Calculated properties

A Ga substitutional complexed with a S substitutional in Ge (at the measured lattice, charge 0, spin 1/2, about C3v symmetry, nucleus: Ge with 4 Ge at 2.45 to 2.46 Å, 2.45 Å from the atom with the most spin, mean of 6 alike) was studied in DD-PBE0 on HSE06 geometries (remark: the cell is far too small for this state; sensitive to the k-mesh; the isotropic part lacks core polarization), where its ⁷³Ge Fermi contact hyperfine interaction equals -8.20 MHz and its ⁷³Ge axial hyperfine parameter b (defined by A∥ = a + 2b) equals -0.37 MHz. Si on Ge's site next to a vacancy of Ge in rutile GeO2 (P42/mnm) (charge -3, spin 1/2, about C1 symmetry, nucleus: Ge with 6 O at 1.88 to 1.93 Å, 3.16 Å from the atom with the most spin) was studied in r2SCAN on HSE06 geometries (remark: the isotropic part lacks core polarization), where its ⁷³Ge Fermi contact hyperfine interaction equals 2.53 MHz and its ⁷³Ge axial hyperfine parameter b (defined by A∥ = a + 2b) equals -0.10 MHz.